| compound | symmetry | method | result |
|---|---|---|---|
| Al3 Rh2 | P-3m1 | HSE06 hybrid DFT | energy of formation -1.0 eV/atom |
| Mg1 Pt2 Ta1 | Pmm2 | PET-OMAD-S (machine-learned potential) | bulk modulus 190 GPa |